According to transition-state theory on r2SCAN+rVV10, one Ne atom in glassy SnO$_2$ (at one cell's bottleneck, in a ring of 4 Sn and 4 O atoms, centred 0.65 Å from the nearest atom of the undisturbed glass, closest contact Ne to O 2.18 Å) (remark: not checked against measurements; a learned potential made the glass; bonds of the glass change; uncertain by an order of magnitude or more; a real film may be far more permeable) has a log10 of the permeability in mol/(m s Pa) (that cell's, dilute gas, 25 °C) of -67.8, a log10 of the permeability in mol/(m s Pa) (that cell's, dilute gas, 200 °C) of -48.0 and a log10 of the permeability in mol/(m s Pa) (that cell's, dilute gas, 400 °C) of -37.9. At the transition-state theory on r2SCAN+rVV10 level, one triplet O2 molecule in glassy GeS$_2$ (remark: not checked against measurements; a learned potential made the glass; the search can miss sites where the gas takes an electron or reacts; uncertain by an order of magnitude or more; a real film may be far more permeable; in some cells one of the path's saddles is unconfirmed, so the barrier may be too low, or the top is approximate, as no saddle converged) shows a log10 of the permeability in mol/(m s Pa) (dilute gas, 25 °C, median over 5 cells) of -20.3, a log10 of the permeability in mol/(m s Pa) (dilute gas, 200 °C, median over 5 cells) of -18.2 and a log10 of the permeability in mol/(m s Pa) (dilute gas, 400 °C, median over 5 cells) of -17.1. At the transition-state theory on r2SCAN+rVV10 level, one Xe atom in amorphous SiBCN network in which 8% of the atoms are hydrogen (simulation cell Si$_{28}$B$_{24}$N$_{54}$C$_8$H$_{10}$) (at one cell's bottleneck, in a ring of 8 Si, 3 B and 11 N atoms, centred 1.71 Å from the nearest atom of the undisturbed glass, closest contact Xe to H 2.51 Å) (remark: not checked against measurements; the glass is a bond-switching model; uncertain by an order of magnitude or more; a real film may be far more permeable) shows a log10 of the permeability in mol/(m s Pa) (that cell's, dilute gas, 25 °C) of -71.2, a log10 of the permeability in mol/(m s Pa) (that cell's, dilute gas, 200 °C) of -50.2 and a log10 of the permeability in mol/(m s Pa) (that cell's, dilute gas, 400 °C) of -39.6.